DFT results

* monoclinic MgSnFeF6 (100) surface [C2], 7.9 Å thick film: DFT (r2SCAN) theoretical bandgap energy 1.41 eV
* monoclinic Sr2ZrSnO6 (010) surface [P21/c], 5.8 Å thick film: hybrid DFT (HSE06) theoretical minimum direct band gap 4.316 eV
* rhombohedral Ir3Co (11-20) surface [R-3m], 4.0 Å thick film: DFT-PBEsol theoretical bandgap energy 0.00 eV
* Co2AgCu [R3m], (11-20) surface, 5.2 Å film: DFT (r2SCAN) electron work function 4.28 eV
* HfVF6 [Fm-3m], Nb substituting for V, 1 in 4: r²SCAN+rVV10 highest spin moment of any atom 2.430 μB
* tetragonal Zr2N2O (101) surface [I4/mmm], 11.3 Å thick film: DFT (r2SCAN) electron affinity 2.67 eV
* ScIn2S4 [Imma]: optB86b-vdW electronic DOS in a window of about ±0.4 eV centered on the Fermi energy 0.412 states/eV per atom
* tetragonal Ni5Cu [P4/mmm]: DFT-PBEsol theoretical bandgap energy 0.00 eV
* cubic Ba2AuP (110) surface [Fm-3m], 16.5 Å thick film: DFT (r2SCAN) ionization energy 3.02 eV
* Li2HgBr4 [I-42m], neutral Li-on-Hg antisite, 35-atom cell: DFT (r2SCAN) mean outward NN displacement Δr around the defect -0.153 angstrom, maximum host-atom displacement Δr_max 0.224 angstrom
* rhombohedral KNa2YCl6 [R3], substitutional oxygen impurity at the chlorine site (O_Cl) (site 1 of 2), substituted fraction x = 1/18: hybrid DFT (HSE06) substitution energy E_sub 2.19 eV
* orthorhombic HfSn2SiO8 [Immm]: DFT-PBEsol V/N 11.2 Å^3/atom
* tetragonal MnAl (101) surface [P4/mmm], 12.8 Å thick film: rVV10 electronic DOS in a window of about ±0.2 eV centered on the Fermi energy 0.695 states/eV per atom, spin polarization near E_F -34.39 %, highest spin moment of any atom 2.627 μB
* tetragonal YRuIrB2 [I-4m2], substitutional nickel impurity at the ruthenium site (Ni_Ru), substituted fraction x = 1/5: DFT (LDA) (remark: doubtful: it includes the strain energy of another functional's geometry) substitution energy E_sub -0.12 eV
* trigonal TiSn4S10 [P-3m1], neutral titanium interstitial (Ti_i), supercell size: 45 atoms, reference: pure elements: HSE06+D3(BJ) (remark: doubtful: it includes the strain energy of another functional's geometry) formation energy -1.07 eV
* Cd4SSe3 [Pm], neutral Se-on-Cd antisite (site 5 of 8), 32-atom cell, from the pure elements: mBEEF (remark: doubtful: it includes the strain energy of another functional's geometry) formation energy 3.36 eV